Simulation summary

r2SCAN+rVV10 run on wurtzite Al0.86B0.14N(0001) film sandwiched between two W(111) electrodes under short-circuit boundary conditions, 8 cation planes thick, ordered alloy with zigzag chains of the rarer cation, bcc W strained to fit the film, abrupt single-domain model, planes counted from the interface that the polarization points away from (remark: not checked against measurements) finished: mean cation Bader charge in cation plane 1 = 2.36 e, mean cation Bader charge in cation plane 2 = 2.37 e, mean cation Bader charge in cation plane 3 = 2.36 e, mean cation Bader charge in cation plane 4 = 2.36 e, mean cation Bader charge in cation plane 5 = 2.36 e, mean cation Bader charge in cation plane 6 = 2.36 e